formula & space group & system & functional & remark & result \\
\hline
LaSe$_{2}$ & P4/nmm, No. 129 & - & PBEsol & - & mean density of states in a window of roughly ±0.2 eV centred on E$_{F}$ 0.178 states/eV per atom \\
CoFe$_{2}$ & Cmcm, No. 63 & - & r²SCAN & - & mean density of states in a window of roughly ±0.2 eV centred on E$_{F}$ 0.371 states/eV per atom; spin polarisation of the electronic states near the Fermi level -33.22 %; max. atomic spin moment m$_{s}$ 2.877 μ_B; orbital magnetic moment of the most magnetic element 0.042 μ_B \\
AlZnLa & P6$_{3}$mc, No. 186 & - & rMS-RPBEl & - & mean density of states in a window of roughly ±0.2 eV centred on E$_{F}$ 0.212 states/eV per atom \\
Al$_{3}$Zn$_{2}$NiY$_{3}$ & P$\bar{6}$2m, No. 189 & +2% uniaxial strain along [0001] & vdW-DF2 & - & mean density of states in a window of roughly ±0.2 eV centred on E$_{F}$ 0.745 states/eV per atom; stress along the uniaxial loading direction (positive for tension) 0.646 GPa \\
ZrTaV6 & Amm2 & on the lattice of ZrTaNb6 & r2SCAN+SOC & doubtful: a control may not isolate what it is meant to, or may not be quite as described & mean density of states in a window of roughly ±0.2 eV centred on E$_{F}$ 1.392 states/eV per atom \\
NbPtCu4 & F-43m & +2.4% biaxial strain in the (001) plane & BLYP & - & mean density of states in a window of roughly ±0.2 eV centred on E$_{F}$ 0.601 states/eV per atom \\
GaIn$_{2}$Mg$_{3}$Sr$_{3}$ & P$\bar{6}$2m, No. 189 & on the lattice of Ca3Mg3In2Ga & r²SCAN & doubtful & mean density of states in a window of roughly ±0.2 eV centred on E$_{F}$ 0.558 states/eV per atom \\
NbW5 & C2/m & - & HSE12s & - & mean density of states in a window of roughly ±0.2 eV centred on E$_{F}$ 0.299 states/eV per atom \\
Y3ZrO & Pm-3m & - & LDA & - & mean density of states in a window of roughly ±0.2 eV centred on E$_{F}$ 1.223 states/eV per atom; G$_{VRH}$ 44.62 GPa; isotropic Young's modulus in the Voigt–Reuss–Hill (VRH) scheme 114.6 GPa; stiffness matrix element C11 125.5 GPa; stiffness matrix element C12 70.37 GPa; stiffness matrix element C44 61.58 GPa \\
SnPbAs2 & R3m & +3.6% shear strain between [11-20] and [1-100] & TPSS & - & mean density of states in a window of roughly ±0.2 eV centred on E$_{F}$ 0.465 states/eV per atom; Fermi-surface average of v$_{F}$ 7.569 10⁵ m/s \\
Pb$_{2}$CGe & R3m, No. 160 & +1.5% uniaxial strain along [0001], other dimensions held & PBEsol & - & mean density of states in a window of roughly ±0.2 eV centred on E$_{F}$ 0.271 states/eV per atom; Fermi-surface average of v$_{F}$ 5.773 10⁵ m/s; energy difference ΔE with respect to the unstrained lattice 1.795 meV per atom; stress along the uniaxial loading direction (positive for tension) 1.470 GPa \\
Zn$_{2}$GaFe$_{3}$ & P4/mmm, No. 123 & - & HSE06 & doubtful & mean density of states in a window of roughly ±0.2 eV centred on E$_{F}$ 0.256 states/eV per atom; spin polarisation of the electronic states near the Fermi level -24.23 % \\